* ZrNbMoN3 in P6322: MACE-MPA-0 (machine-learned potential) (remark: without LO-TO splitting) highest zone-center phonon 512 cm-1
* Pb5ZnS3Se3 in R3: MACE-MPA-0 (machine-learned potential) (remark: without LO-TO splitting) highest zone-center phonon 202 cm-1
* AsNS2F6 in C2/m: PET-OMat-S+D3(BJ) (machine-learned potential) (remark: without LO-TO splitting) highest zone-center phonon 1505 cm-1
* CdZn2S2Se in C222, +1.5% biaxial strain in the (001) plane: DFT-r2SCAN (remark: without LO-TO splitting) highest zone-center phonon 310 cm-1
* Y2ScGaN4 in R3m: PET-OMAD-S (machine-learned potential) (remark: without LO-TO splitting) highest zone-center phonon 625 cm-1
* Zr2TiSSe5 in Cm: rVV10 (remark: without LO-TO splitting) highest zone-center phonon 297 cm-1
* Rb2TeF4Br2 in I4/mmm: DFT-r2SCAN (remark: without LO-TO splitting) highest zone-center phonon 481 cm-1
* CaRu2GeAs in I4mm, +1% biaxial strain in the (100) plane, other dimensions held: DFT-r2SCAN (remark: without LO-TO splitting) highest zone-center phonon 278 cm-1
* niobium in Fddd, at 9 GPa: GFN1-xTB (tight binding) (remark: without LO-TO splitting) highest zone-center phonon 210 cm-1
* ScCu2In3 in P6/mmm: DFT-r2SCAN (remark: without LO-TO splitting) highest zone-center phonon 248 cm-1
* NbPd2Al in P4/mmm, at 4 GPa: HISS (remark: without LO-TO splitting) highest zone-center phonon 321 cm-1
* Na2SnAs2 in P-3m1: PET-OMat-S (machine-learned potential) (remark: without LO-TO splitting) highest zone-center phonon 183 cm-1